Calculated properties

Task: estimate the rev-vdW-DF2 result for the band of the rock of CH2 bonded to C and Si (mixed with the rock of CH2 bonded to two C; one mode per cell) at the reacting site after the step Si-H* + Si(nPr)Cl3 → Si-Si(nPr)Cl2* + HCl on Si(100)-(2×1) with the dangling bond of each dimer atom saturated by H (simulation cell of 1.2 nm²) (remark: not checked against measurements; the product may have lower forms).
Answer: infrared intensity (per cell, field normal to the surface) 10 km/mol

Task: estimate the r²SCAN+rVV10 result for the band of the Si-O stretch of OH bonded to Si (mixed with the antisymmetric Si-O stretch of OH bonded to Si; the higher in wavenumber of 2 such; 3 modes per cell) at the reacting site after the step O-H* + HfCl4 → O-HfCl3* + HCl on α-quartz SiO2(0001) with 9.7 geminal silanols per nm² (simulation cell of 1.4 nm²) (remark: such values missed their lab check in r2SCAN+rVV10; the product may have lower forms).
Answer: harmonic wavenumber of the band's lowest mode 953 cm-1 and harmonic wavenumber of the band's highest mode 970 cm-1

Q: What does HISS give for a vacant Si site near the boundary between SiO2 and a Si(111) substrate (Si side of interface 2, 7.8 Å in, site bound to 4 Si) (remark: one site in one model; a nearby site is lower; a lower state of another sort isn't counted; the same calculation in HSE06 missed its lab check)?
A: The effective correlation energy U (charge +1) is 0.21 eV, the effective correlation energy U (charge 0) is 0.71 eV and the effective correlation energy U (charge -1) is 0.36 eV.

Q: What does PBEsol give for the band of the C-O stretch of O bonded to C and Ru (one mode per cell) at the reacting site after the step CoCp(CO)2 → Co(C5H5)(CO)* + CO* on pristine Ru(0001) (simulation cell of 1.0 nm²) (remark: such values missed their lab check in r2SCAN+rVV10; the product may have lower forms)?
A: The harmonic wavenumber is 1451 cm-1.

Task: estimate the LAK on r²SCAN geometries result for the F-43m GaP host with selenium incorporated at 1.56% of the phosphorus lattice positions (3.9×10²⁰ cm⁻³) (neutral dopants in a periodic supercell, undoped r2SCAN lattice parameters, without SOC) (remark: the same calculation in HSE06 missed its lab check).
Answer: theoretical change in the band gap (undoped host with as many electrons in jellium) 0.001 eV

Task: estimate the LAK on r²SCAN geometries result for an O atom (neighbours In at 2.05 Å (which has 4 O), In at 2.06 Å (5 O), In at 2.15 Å (6 O); 3.3 Å from the defect) at an O vacancy (charge +2; the missing O was bonded to 4 In; nearest metals In at 2.3 Å, In at 2.5 Å, In at 2.7 Å, In at 2.8 Å and Zn at 3.1 Å) in amorphous In-Zn oxide (In:Zn = 1:1) (remark: such values missed their lab check; a learned potential made the glass; includes a lasting rearrangement of the glass).
Answer: quadrupole coupling C_Q of ¹⁷O 6.51 MHz and field-gradient asymmetry η 0.24

Task: estimate the HISS + one-dimensional multiphonon theory with HSE06 coupling result for the V(O)-F(O) associate in alpha-Al2O3 (net spin moment: 0 μB for charge -1, 1 μB for charge -2) (remark: the same atoms are lower as another defect; such values missed their lab check badly, and real capture can be far faster).
Answer: direct multiphonon capture cross-section at 300 K (electron capture at charge -1) 3.1e-18 cm²

Q: What does binary-encounter-Bethe (BEB) theory on G0W0 levels//ωB97X-D3(BJ) give for gaseous SePhCl (name: chloro(phenyl)selenium) (remark: not checked against measurements)?
A: The total electron-impact ionization cross section at 10 eV is 0.377 Å², the total electron-impact ionization cross section at 12 eV is 1.57 Å², the total electron-impact ionization cross section at 15 eV is 4.27 Å², the total electron-impact ionization cross section at 20 eV is 9.11 Å², the total electron-impact ionization cross section at 30 eV is 15.8 Å² and the total electron-impact ionization cross section at 50 eV is 20.9 Å².

Q: What does r²SCAN on HSE06 geometries give for the V(B)-O(N) associate in zinc-blende BN (charge 0, spin 1, about C3v symmetry, nucleus: N with 3 B at 1.51 to 1.52 Å, with the most spin, mean of 3 alike)?
A: The quadrupole coupling eQVzz/h of ¹⁴N is 1.45 MHz and the net spin on the atom (in its Voronoi cell) is 0.522 electrons.

Task: estimate the r²SCAN+rVV10 result for the reaction MoO2Cl* → MoO2* + Cl* (further dissociation; following MoO2Cl2 → MoO2Cl* + Cl*; the grafted Mo is bonded to one N and one Ta of the surface) on bare cubic TaN(100), distorted (surface supercell of 1.54 nm²) (remark: its electronic state is in doubt; other bonds change too; the ideal slab's distortion is peculiar to this cell; the saddle covers only a later part of the step; the saddle may be that of another motion; the starting surface has a lower form).
Answer: Bader charge of the reacting Ta atom at the transition state 2.32 e, Bader charge of the reacting Mo atom at the transition state 0.83 e and Bader charge of the reacting Cl atom at the transition state -0.67 e

Q: What does HSE06 give for the H(i)-Ge(Al) associate in AlN (charge +1, spin 1/2, about Cs symmetry, nucleus: N with 4 Al at 1.88 to 1.90 Å, 2.29 Å from the atom with the most spin, mean of 2 alike) (remark: this charge is never the stable one)?
A: The principal ¹⁴N hyperfine value (smallest in size) is 5.46 MHz, the principal ¹⁴N hyperfine value (middle in size) is 5.53 MHz, the principal ¹⁴N hyperfine value (largest in size) is 16.1 MHz and the core-polarization part of the isotropic ¹⁴N hyperfine coupling is -3.23 MHz.

Q: What does optB88-vdW//rev-vdW-DF2 give for the dissociation of adsorbed RhCl(CO)2 into adsorbed Rh(CO)2 and Cl on CH3CH(CH2)CH3-precovered Al/Rh-terminated RhAl(110) (3.0 CH3CH(CH2)CH3/nm²) (A = 1.01 nm²) (remark: the same calculation in rev-vdW-DF2 missed its lab check on clean surfaces' barriers; the clean surface's value is doubtful)?
A: The energy of the transition state less that on the clean surface, both relative to the gas is 0.02 eV.

Q: What does HSE06 give for In on Hf's site in HfO2 in Pca21 (charge +1, spin 1, about C1 symmetry, nucleus: O with 3 Hf at 2.06 to 2.15 Å, 2.73 Å from the atom with the most spin) (remark: a lower, rearranged state exists; the electron may be partly the host's own)?
A: The isotropic ¹⁷O hyperfine coupling a is -3.10 MHz, the axial ¹⁷O hyperfine coupling b (A∥ = a + 2b) is -3.88 MHz, the quadrupole coupling eQVzz/h of ¹⁷O is 1.07 MHz, the field-gradient asymmetry η is 0.59, the net spin on the atom (in its Voronoi cell) is 0.043 electrons and the net s spin on the atom (in its PAW sphere) is 0.001 electrons.

Q: What does r²SCAN+rVV10 give for polar orthorhombic (Pca21) Hf0.5Zr0.5O2 with Sr on 3.12% of the cation sites and compensating vacancies on 1.56% of the O sites ((111) film at -1% biaxial strain, one quasi-random Zr16Hf15SrO63 cell, uniform polarization reversal with the polar and spacer layers swapping roles)?
A: The mean travel of the anions relative to the cations is 0.545 Å and the effective charge of an anion over its travel is -1.96 e.

Q: What does HSE06 give for an O vacancy holding one H (charge 0; as H on metal; the missing O was bonded to 3 In and 1 Zn; nearest metals Zn at 1.8 Å, In at 2.2 Å, In at 2.4 Å, In at 2.4 Å and Ga at 3.7 Å) in non-crystalline InGaZnO4 (remark: not checked against measurements; a learned potential made the glass; a separate and much higher structure than the next lower charge's; it may ionize in a larger cell)?
A: The energy relative to the mean of the two neighbouring charge states (positive if this form is never stable) is 1.81 eV.

Task: estimate the r²SCAN on r²SCAN+rVV10 geometries result for a surface O atom (bonded to 2 Ti, and to Hf of the adsorbate; level with the adsorbate-free surface's top heavy atom; one of 2 alike) beside reacted Hf(NMe2)4 (split into C6H18HfN3 (on O and Ti) and C2H6N (on Ti)) on bare (110)-oriented surface of rutile-structured TiO2 (adsorbed at an areal density of 0.87/nm²) (remark: other products may be lower).
Answer: Bader charge of O (ground state) -1.22 e and Bader charge of O (with the core hole, counting its charge) -0.78 e

Task: estimate the PBEsol ΔSCF on r²SCAN geometries result for the Ti(Zr)-N(O) associate in monoclinic O2Zr (charge +3, on the O site with 3 Zr at 2.05 to 2.16 Å, atom: O with 1 N at 1.46 Å, 1 Ti at 1.98 Å and 2 Zr at 2.43 to 2.75 Å, 1.5 Å from the defect) (remark: such values missed their lab check).
Answer: core-level O 1s binding-energy shift (relative to the same site in the perfect crystal) 2.78 eV and core-level O 1s binding-energy shift (relative to the mean over O's sites in the perfect crystal) 2.56 eV

Q: What does HSE06-D3(BJ)//r²SCAN+rVV10 with a ωB97M-V cluster correction give for the etch step (*C)3Si• + CHF3(g) → (*C)3SiF + CHF2(g) (the dangling bond taking F from CHF3) on 4H-SiC(0001):H (1 H per top Si) (in-plane cell area of 0.98 nm²) (remark: r2SCAN+rVV10 missed its lab check on barriers; on the hexagonally stacked one of this polytype's two terraces; semilocal DFT tends to lower or remove radicals' barriers)?
A: The activation barrier (from the adsorbed state) is 1.22 eV, the transition-state energy (relative to the separated reactants) is 1.09 eV, the reverse barrier (from the adsorbed products) is 2.50 eV and the overall barrier (largest rise from any state to a later one, desorption included) is 1.22 eV.

Task: estimate the r²SCAN result for an In atom (bonded to 5 O; 3.46 Å from the defect) at an O vacancy (charge +2; the missing O was bonded to 3 In and 1 Ga; nearest metals Ga at 2.0 Å, In at 2.3 Å, In at 2.4 Å, In at 2.9 Å and In at 3.5 Å) in amorphous In-Ga-Zn oxide (In:Ga:Zn = 10:1:1) (remark: not checked against measurements; a learned potential made the glass; includes a lasting rearrangement of the glass; without the cell's charged background, about 0.2 eV higher per unit of positive charge; with the core hole its sign may differ).
Answer: initial-state In 1s binding-energy shift (relative to its element's mean in the defect-free film) -0.21 eV and initial-state In 1s binding-energy shift (relative to the same atom without the defect) -0.14 eV

Task: estimate the harmonic transition-state theory on r²SCAN+rVV10//rev-vdW-DF2 result for the reaction Cu(P(CH3)3)(acac)* → Cu(CH3C(O)CHC(CH2)O)(P(CH3)3)* + H* on Al-terminated θ-CuAl2(001) precovered with 5.5 C2H5 per nm² (1.83 nm² cell, acac: acetylacetonate) (remark: the same calculation in rev-vdW-DF2 missed its lab check on clean surfaces' barriers; the surface itself rearranges; an adsorbed state may be short-lived; it may split as it lands; the layer rearranges into a higher form than its reference, and a lower one may exist; may be too fast, as any rise to the separated fragments isn't counted).
Answer: log10 of the forward rate constant in s⁻¹ (200 °C) -0.4, log10 of the forward rate constant in s⁻¹ (300 °C) 1.2 and log10 of the forward rate constant in s⁻¹ (400 °C) 2.3

Q: What does B3LYP-D4/C-PCM with 12 explicit outer waters give for [TeO(HO2)(OH)2]⁻ dissolved in water (seesaw, singlet, ligand bound by 1 O, protonated at O; ligand, in any protonation state: peroxide)?
A: The mean bond length from Te to the ligand's O is 2.246 Å, the mean bond length from Te to oxo is 1.881 Å, the mean bond length from Te to hydroxide is 2.033 Å, the number of hydrogen bonds donated to the outer waters is 2 and the number of hydrogen bonds accepted from the outer waters is 8.

Task: estimate the HSE06 on r²SCAN geometries result for a Zn atom (bonded to 4 O; 3.86 Å from the defect) at interstitial H (charge +1; as a hydroxyl; nearest metals Zn at 2.4 Å, Zn at 2.5 Å, Zn at 2.7 Å, In at 2.8 Å and Zn at 3.0 Å) in indium zinc oxide (amorphous, 1 In per 3 Zn) (remark: such values missed their lab check; a learned potential made the glass).
Answer: quadrupole coupling C_Q of ⁶⁷Zn -15.9 MHz

Q: What does TASK on r²SCAN geometries give for GaAlAs2 (P-4m2) doped with magnesium to 6.8×10²⁰ cm⁻³ (6.25% of the gallium sites) (periodically doped ordered alloy, neutral impurities, r2SCAN cell parameters from before doping, excluding SOC) (remark: not checked against measurements)?
A: The dopant scattering potential for holes (rms matrix element times cell volume, between states 0.55 Å⁻¹ apart and 0.21 eV from the band edge) is 9 eV Å³.

Task: estimate the r²SCAN on HSE06 geometries result for Y(Ge) in rutile GeO2 (charge +1, spin 1, about C2v symmetry, nucleus: Ge with 6 O at 1.83 to 1.98 Å, 1.98 Å from the atom with the most spin, mean of 2 alike) (remark: the isotropic part lacks core polarization).
Answer: isotropic ⁷³Ge hyperfine coupling a 3.75 MHz and axial ⁷³Ge hyperfine coupling b (A∥ = a + 2b) 0.10 MHz

Task: estimate the r²SCAN result for an O atom (bonded to 2 In and 1 Ga; 3.01 Å from the defect) at an O vacancy holding one H (charge +1; as H on metal; the missing O was bonded to 2 In and 2 Zn; nearest metals Zn at 1.9 Å, Zn at 1.9 Å, In at 2.1 Å, In at 2.5 Å and Zn at 3.7 Å) in amorphous mixed oxide of indium, gallium and zinc in the atomic proportions 3:1:1 (remark: such values missed their lab check; a learned potential made the glass).
Answer: quadrupole coupling C_Q of ¹⁷O 4.98 MHz and field-gradient asymmetry η 0.48

Task: estimate the rev-vdW-DF2 result for the dissociation of adsorbed SiH3Cl into adsorbed SiH2Cl and H on Co/Si-terminated CoSi(100) at a preadsorbed Si coverage of 13.7 nm⁻² (A = 1.17 nm²).
Answer: Si-H distance in the transition state (breaking bond) 1.77 Å, magnitude of the transition state's imaginary frequency (rigid slab) 90 cm-1, net Bader charge on the adsorbate in the transition state -0.36 e and zero-point correction to the forward barrier -0.08 eV

Task: estimate the r²SCAN result for an In atom (bonded to 6 O; 3.94 Å from the defect) at an O vacancy with one H 3.5 Å away (charge -1; as H on metal; the missing O was bonded to 3 In and 1 Zn; the metals nearest to the vacant site are In at 1.9 Å, In at 2.2 Å, In at 2.2 Å, In at 2.4 Å and Zn at 2.9 Å) in amorphous mixed oxide of indium, gallium and zinc in the atomic proportions 4:2:3 (remark: not checked against measurements; a learned potential made the glass; it may ionize in a larger cell; metals trap two of the electrons, and in HSE06 such forms are almost never as stable as charge +1; without the cell's charged background, about 0.2 eV higher per unit of positive charge; with the core hole its sign may differ).
Answer: initial-state In 1s binding-energy shift (relative to its element's mean in the defect-free film) -0.13 eV and initial-state In 1s binding-energy shift (relative to the same atom without the defect) 0.09 eV

Q: What does optB86b-vdW on r²SCAN geometries give for Sc migration by the vacancy mechanism in TiAl3 in I4/mmm (on Al's site, paired with a vacancy of Al) (remark: the same calculation in r2SCAN missed its lab check; an upper bound)?
A: The activation energy of diffusion at a fixed vacancy concentration is 0.90 eV.

Q: What does HSE06 give for a Ga dangling bond (backed by two As and one O) with added O near the interface of Al2O3 on cation-terminated In0.5Ga0.5As(001) (0.4 Å deep in In0.5Ga0.5As, from interface 1 at its cation-terminated top (001) face bordering Al2O3) (remark: one site in one model; the passivant also bonds to other atoms)?
A: The net spin moment (charge state -1) is 0.00 μB, the length of the O atom's shortest bond, to Al (charge state -1) is 1.746 Å and the intrinsic atomic orbital (IAO) charge of the O atom (charge state -1) is -0.88 e.

Task: estimate the RPBE ΔSCF on r²SCAN+rVV10 geometries result for an O atom (bonded to C; O-C 1.18 Å; one of 4 alike) of intact adsorbed dicobalt hexacarbonyl tert-butylacetylene on bare Ir(111) surface (adsorbed at an areal density of 0.63/nm²) (remark: not checked against measurements; partly dissociated, with a bond stretched by over 18%; at best metastable, as a reacted form is lower).
Answer: core-level O 1s binding-energy shift (relative to O bonded to C in gaseous CCTBA, after adding the adsorbate-free surface's work function) -3.03 eV

Task: estimate the DD-PBE0 on HSE06 geometries result for Ir(i) in GaN (charge 0, spin 1/2, about Cs symmetry, nucleus: Ga with 4 N at 1.91 to 2.06 Å and 1 Ir at 2.43 Å, 2.43 Å from the atom with the most spin, mean of 2 alike) (remark: the sign means little, as η is near 1).
Answer: quadrupole coupling eQVzz/h of ⁶⁹Ga 26.7 MHz

Task: estimate the HSE06 result for N on O's site near the interface of amorphous Al2O3 on amorphous InGaZnO4 (6.6 Å into the amorphous InGaZnO4 from interface 2) (remark: one site in one model; a metastable level; the glass itself may hold the carrier; includes a wider rearrangement of the stack; an unsure charge correction; this method missed its lab check).
Answer: transition level above valence band of amorphous InGaZnO4 (+5/+4) 2.35 eV